Simulation summary

r²SCAN gives NiAs-type ZrTe a CIE L* of 76, an a* (CIELAB colour) of 0.00, a b* value of 3 and a C* of 3.

r²SCAN gives SmCoGa5 (P4/mmm) a D(E_F) of 0.26 per eV per atom.

r²SCAN gives MnFe2SnC (C2/m) a cell volume per atom of 12.6 Å³ per atom.

r2SCAN+rVV10 predicts that CdC5ONH5Cl2 (C2/c) (remark: elastically unstable) has a ρ_calc of 2.47 g/cc.

r²SCAN gives Na2Fe2OSe2 (I4/mmm) an EFG V_zz (Na) of -0.32 ×10²¹ V/m², a η_Q(Na) of 0.03, a magnitude of the Na quadrupole coupling constant of 0.795 MHz, a frequency of the uppermost Na NQR line of 0.398 MHz, an EFG V_zz (Fe) of 9.57 ×10²¹ V/m² and a η_Q(Fe) of 0.18.

r²SCAN predicts that Zr4C2SbS (P-6m2) has a density of states at the Fermi energy including spin-orbit interaction of 0.36 per eV per atom.

r2SCAN+U+rVV10 predicts that (NH4)2Fe(C2O4)Cl3·2H2O (P21/m) has an E(VB) − E(VB−1) in the spin channel of the valence-band maximum of 0.07 eV.

r²SCAN gives Y2Ni3PtIn2 (P3m1) a 450 nm reflectance of 47 %, a 550 nm reflectance of 54 %, a 633 nm reflectance of 56 % and a 650 nm reflectance of 57 %.